Computed values

| crystal | symmetry | theory | result |
|---|---|---|---|
| InAsO4 | I41/amd, #141 | LDA | average volume per atom 12 Å³ per atom |
| YNb2Al4 | I4/mmm, #139 | MACE-MPA-0 (machine-learned potential) | bulk modulus B 113 GPa |
| CaCu4In | F-43m, #216 | PBEsol | electrical resistivity at 300 K 14 μΩ-cm |
| Ca2Si3 | C2/m, #12 | r2SCAN | average volume per atom 23 Å³ per atom |